Simulation summary

We ran DFT-r2SCAN on tetragonal Mo-Co-Pt-Ni compound Mo₂Co₂PtNi in No. 123 (in the unit cell of Fe₂Co₂PtNi) and found that its average nearest-neighbor distance is 2.454 Å and its Mo-site bond length averaged over the 8 nearest neighbours is 2.475 Å. When orthorhombic GaSbO₄ in No. 20 (in the unit cell of GaAsO₄) is calculated with DFT-r2SCAN, the average nearest-neighbor distance is 1.847 Å and the Sb-site bond length averaged over the 4 nearest neighbours is 1.881 Å. When hexagonal ordered Ta₂Ga₀.₅In₀.₅C in No. 187 (in the unit cell of Ta₄GaAlC₂) is calculated with DFT-r2SCAN, the average nearest-neighbor distance is 2.331 Å and the In-site bond length averaged over the 12 nearest neighbours is 3.022 Å. We ran DFT-r2SCAN on rhombohedral ordered LiHgP₀.₅Sb₀.₅ in No. 160 ([1-100] axis strained by -1.5%, remaining dimensions unchanged) and found that its average nearest-neighbor distance is 2.664 Å, its shortest Hg nearest-neighbour distance is 2.608 Å and its longest Hg bond length in the first coordination shell is 3.145 Å. When tetragonal hafnium germanide Hf₂Ge in No. 140 (+4.5% shear, axes [001] and [110]) is calculated with DFT-r2SCAN, the average nearest-neighbor distance is 2.743 Å, the shortest Hf nearest-neighbour distance is 2.780 Å and the longest Hf bond length in the first coordination shell is 3.535 Å. We ran DFT-r2SCAN on rhombohedral TiMoCN in No. 166 (in the unit cell of TiNbCN) and found that its average nearest-neighbor distance is 2.178 Å and its Mo-site bond length averaged over the 6 nearest neighbours is 2.198 Å. We ran DFT-r2SCAN on orthorhombic ordered LaBr₂I₀.₅Cl₀.₅ in No. 38 (+3.6% shear, axes [010] and [100]) and found that its average nearest-neighbor distance is 3.012 Å, its shortest Cl nearest-neighbour distance is 2.822 Å and its longest Cl bond length in the first coordination shell is 2.822 Å. We ran DFT-r2SCAN on Hf3C2F in P-3m1 (on the lattice of Hf3C2N) and found that its average nearest-neighbor distance is 2.227 Å and its F-site bond length averaged over the 6 nearest neighbours is 2.454 Å. We ran DFT-HSE06 on cubic cesium potassium gallium fluoride Cs₂KGaF₆ in No. 225 (in the unit cell of Rb₂KGaF₆) and found that its average nearest-neighbor distance is 2.218 Å and its Cs-site bond length averaged over the 12 nearest neighbours is 3.158 Å. When ZnAl2O4 spinel in Fd-3m (-1.5% biaxial strain in the (001) plane, other dimensions held) is calculated with DFT-r2SCAN, the average nearest-neighbor distance is 1.896 Å, the shortest Al nearest-neighbour distance is 1.891 Å and the longest Al bond length in the first coordination shell is 1.903 Å. We ran DFT-r2SCAN on InGaAl2N4 in I-4 (+3% biaxial strain in the (001) plane, other dimensions held) and found that its average nearest-neighbor distance is 1.970 Å, its shortest N nearest-neighbour distance is 1.923 Å and its longest N bond length in the first coordination shell is 2.178 Å. When Cu2NiPbO4 in P2/m (on the lattice of Cu2NiSnO4) is calculated with DFT-r2SCAN, the average nearest-neighbor distance is 1.864 Å and the Pb-site bond length averaged over the 6 nearest neighbours is 2.161 Å. When cubic ordered V₃Al₀.₅Ga₀.₅ in No. 200 (in the unit cell of V₆AlSn) is calculated with DFT-r2SCAN, the average nearest-neighbor distance is 2.485 Å and the Ga-site bond length averaged over the 12 nearest neighbours is 2.722 Å. We ran DFT-r2SCAN on trigonal cobalt nickel tungsten arsenide CoNiW₂As₄ in No. 164 (in the unit cell of CoNiW₂P₄) and found that its average nearest-neighbor distance is 2.315 Å and its As-site bond length averaged over the 6 nearest neighbours is 2.370 Å. We ran DFT-PBEsol on rhombohedral lithium lutetium niobium oxide LiLu₂NbO₆ in No. 146 (in the unit cell of LiLa₂NbO₆) and found that its average nearest-neighbor distance is 2.060 Å and its Lu-site bond length averaged over the 3 nearest neighbours is 2.211 Å. We ran DFT-r2SCAN on zincblende BP in No. 216 (-3% (110) biaxial strain, out-of-plane dimension fixed) and found that its average nearest-neighbor distance is 1.911 Å, its shortest P nearest-neighbour distance is 1.911 Å and its longest P bond length in the first coordination shell is 1.935 Å. When tetragonal cadmium arsenide CdAs₂ in No. 98 ([001] axis strained by +1.6%, remaining dimensions unchanged) is calculated with DFT-HSE06, the average nearest-neighbor distance is 2.541 Å, the shortest Cd nearest-neighbour distance is 2.746 Å and the longest Cd bond length in the first coordination shell is 2.746 Å. When BeZnTe2 in P-4m2 (+1.5% uniaxial strain along [001], other dimensions held) is calculated with DFT-r2SCAN, the average nearest-neighbor distance is 2.530 Å, the shortest Te nearest-neighbour distance is 2.495 Å and the longest Te bond length in the first coordination shell is 2.636 Å. We ran DFT-PBEsol on hexagonal Mo-Rh-Ni compound MoRhNi in No. 194 (in the unit cell of TaRhNi) and found that its average nearest-neighbor distance is 2.509 Å and its Mo-site bond length averaged over the 11 nearest neighbours is 2.662 Å. We ran DFT-r2SCAN on orthorhombic strontium iridium copper nitride Sr₂IrCuN₂ in No. 47 (in the unit cell of Ca₂IrCuN₂) and found that its average nearest-neighbor distance is 2.073 Å and its Sr-site bond length averaged over the 4 nearest neighbours is 2.543 Å. We ran DFT-r2SCAN on MgAs2 in I4122 (+5.4% shear strain between [110] and [001]) and found that its average nearest-neighbor distance is 2.522 Å, its shortest Mg nearest-neighbour distance is 2.634 Å and its longest Mg bond length in the first coordination shell is 2.704 Å. When orthorhombic Lu-Zn-Al compound LuZnAl in No. 74 (in the unit cell of LaZnAl) is calculated with DFT-r2SCAN, the average nearest-neighbor distance is 2.990 Å and the Lu-site bond length averaged over the 16 nearest neighbours is 3.365 Å. When Rh2AgCu3 in P4/mmm (on the lattice of Rh2AgZn3) is calculated with DFT-r2SCAN, the average nearest-neighbor distance is 2.605 Å and the Cu-site bond length averaged over the 14 nearest neighbours is 2.805 Å. When tetragonal Cu-Rh-Pt compound CuRh₂Pt in No. 139 (in the unit cell of IrRh₂Pt) is calculated with DFT-r2SCAN, the average nearest-neighbor distance is 2.715 Å and the Cu-site bond length averaged over the 12 nearest neighbours is 2.718 Å.